Calculated properties

[r2SCAN] L12 Fe3Ge(111) surface, 4.2 Å thick layer: magnetic moment = 2.05 μB/atom
[r2SCAN] intermetallic MnBi(10-10) surface in P6_3/mmc, no. 194, 14.6 Å thick layer: magnetic moment = 1.85 μB/atom
[PBEsol] Cr2BrCl5, sheet: magnetic moment = 0.75 μB/atom
[PBE] Fe, (110) film, about 14 Å thick, with Ru for the outermost Fe: magnetic moment = 1.64 μB/atom
[PBE+D3(BJ)] vanadium selenide (VSe2) in P-3m1, no. 164, freestanding sheet, 3 layers thick (remark: not the ground state): magnetic moment = 0.14 μB/atom
[PBEsol] intermetallic Fe2CoNi(110) surface in Pmmm, no. 47, 6.2 Å thick layer: magnetic moment = 2.00 μB/atom
[AM05] B20 MnSi in P213, (001) surface, 8.9 Å film: magnetic moment = 0.75 μB/atom
[vdW-DF-C09] intermetallic CoAgAl2(110) surface in P4/mmm, no. 123, 8.1 Å thick layer: magnetic moment = 0.00 μB/atom
[PBEsol] manganese zirconium tin oxide (Mn2ZrSnO6) in R3, no. 146 (remark: not the ground state): magnetic moment = 1.00 μB/atom
[PBEsol] intermetallic Mn2ZnAl(110) surface in P4/mmm, no. 123, 7.7 Å thick layer: magnetic moment = 1.38 μB/atom
[PBEsol] intermetallic NiFe(11-20) surface in P-6m2, no. 187, 6.2 Å thick layer: magnetic moment = 1.73 μB/atom
[PBEsol] ThCr2Si2-type SrCo2P2 in I4/mmm, no. 139: magnetic moment = 0.14 μB/atom
[WC] ilmenite CoTiO3(0001) surface, 4.6 Å thick layer: magnetic moment = 0.60 μB/atom
[r²SCAN+rVV10] MnFeP2Te6 in R3: magnetic moment = 0.53 μB/atom
[PBE] intermetallic Fe2CoPd(110) surface in P4/mmm, no. 123, 3.9 Å thick layer: magnetic moment = 2.05 μB/atom
[LDA] Co(111) surface in Fm-3m, no. 225, 12.2 Å thick layer: magnetic moment = 1.63 μB/atom